* a single Bi adatom at a B step (with a triangular microfacet) of Pd(111): RPBE (remark: the slab's magnetism may be an artefact) ΔE(terrace → step foot) -0.698 eV